Simulation summary

| Formula | Space group | System | Method | Result |
|---|---|---|---|---|
| c-indium oxide | - | interstitial Cu | DD-RSH-CAM | zero-phonon line for hole capture in charge state +1 3.11 eV; Franck–Condon relaxation energy on hole trapping by the +1 charge state 1.28 eV; avg. phonon energy (h⁺ capture at q = +1) 54 meV; Huang–Rhys factor (lower bound) for hole capture in the +1 charge state 24.0; classical hole capture barrier (q = +1) 0.65 eV; emission peak energy for radiative hole capture in charge state +1 1.83 eV |
| Ti5Ga2C3 (10-11) | R-3m, #166 | Ti-terminated, with C, Ga, Ti and Ti beneath and, on the other side, Ga-terminated, with Ti, Ti, C, C and Ti beneath | r²SCAN | average surface formation energy 2.29 J/m^2; directionally averaged mean tensile surface stress f 1.7 N/m |